Calculated properties

Ca4Sn3GeN8 (R-3m); HSE06 hybrid DFT; theoretical band-gap energy: 2.56 eV
Mg2RhSi (P63/mmc); r2SCAN meta-GGA; theoretical band-gap energy: 0.00 eV
Hf6Ni16Si7 (Fm-3m); r2SCAN meta-GGA; V/N: 12.5 Å^3/atom
Ni3Pd3Sn2 (Pmmm); r2SCAN meta-GGA; bare Drude plasma energy: 1.75 eV; energy of the lowest plasmon mode: 14.90 eV; plasmonic figure of merit −ε′/ε″ at 633 nm: 0.43; total solar absorptance of an opaque surface: 34 %; visible transmittance T_vis at a film thickness of 10 nm: 19 %; bandwidth of hyperbolic dispersion: 0.00 eV
ScCo5Ga7 (Imm2); r2SCAN meta-GGA; bare plasma frequency ωpl: 3.17 eV; Fermi-surface rms average of vF: 3.42 ×10⁵ m/s; ρ0λ product: 19.4 ×10⁻¹⁶ Ω m²; minimum plasma frequency: 2.65 eV; maximum plasma energy ħω_p: 3.66 eV; product of bulk resistivity and mean free path (ρ0λ) along the optimal axis: 15.6 ×10⁻¹⁶ Ω m²
LiAgBr3 (Cc); r2SCAN+rVV10; abs. cross section per particle volume (small sphere in water, 400–700 nm): 20 μm²/μm³; abs. cross section per particle volume (small sphere in water, 700–1350 nm): 17 μm²/μm³
NaTiO2 (C2/m); r2SCAN+U; V/N: 11.0 Å^3/atom
Ta2NbIr (P42/mmc); r2SCAN meta-GGA; interband ε2 at 3 eV: 19; interband ε2 at 5 eV: 9.7
NdRuSi2 (P21/m); r2SCAN meta-GGA; bulk modulus B0: 133 GPa
Co2Si-type Pd2Sn; r2SCAN meta-GGA; Pd 4d orbital occupancy per atom: 9.4; Pd 4d-band center vs. EF (occupied states): -3.28 eV; Sn 5s orbital occupancy per atom: 1.3; Sn 5s-band center vs. EF (occupied states): -8.35 eV; Sn 5p orbital occupancy per atom: 2.6; Sn 5p-band center vs. EF (occupied states): -4.07 eV
CaCu2F6 (C2/m); r2SCAN+U; magnitude of the Cu quadrupole coupling constant: 117 MHz; Cu NQR frequency ν_NQR (highest line): 63.3 MHz
Y2NiRu (Amm2); r2SCAN meta-GGA; electronic DOS at the Fermi energy: 0.59 per eV per atom